With CCSD(T)//ωB97X-D3(BJ), we obtain for the gas-phase formation of MoH(O)Cl2 and SiH3SiH2Cl from MoOCl3 and Si2H6 via ligand exchange (remark: not checked against measurements; its basis overbinds saddles with such heavy atoms, so the barrier is probably too low) an enthalpy of activation at 298 K (doublet pathway, from separated reactants) of 52.8 kJ mol⁻¹.